{"compound": "FeAsSe", "space_group": "P21/c", "method": "DFT (r2SCAN)", "B/G ratio": 1.22, "longitudinal sound velocity [km/s]": 6.21, "transverse elastic wave velocity vt [km/s]": 3.89, "mean sound speed [km/s]": 4.28, "Debye temperature θD [K]": 509, "minimal lattice thermal conductivity (k_min) [W m-1 K-1]": 1.2}
{"compound": "LiCaPt2Si2", "space_group": "P-3m1", "method": "DFT (r2SCAN)", "average atomic basin volume of lithium from Bader analysis [Å^3]": 3.0, "average atomic basin volume of calcium from Bader analysis [Å^3]": 13.8, "average atomic basin volume of platinum from Bader analysis [Å^3]": 28.3, "average atomic basin volume of silicon from Bader analysis [Å^3]": 15.0}
{"compound": "AlZrPt2", "space_group": "P63/mmc", "method": "DFT (r2SCAN)", "average atomic basin volume of zirconium from Bader analysis [Å^3]": 13.1, "average atomic basin volume of platinum from Bader analysis [Å^3]": 24.6, "average atomic basin volume of aluminum from Bader analysis [Å^3]": 6.3}
{"compound": "Cu2K2RbCl6", "space_group": "C2/m", "method": "r²SCAN+U+rVV10", "mean atoms-in-molecules (AIM) charge on Rb [e]": 0.88, "mean atoms-in-molecules (AIM) charge on K [e]": 0.86, "mean atoms-in-molecules (AIM) charge on Cu [e]": 0.78, "mean atoms-in-molecules (AIM) charge on Cl [e]": -0.69}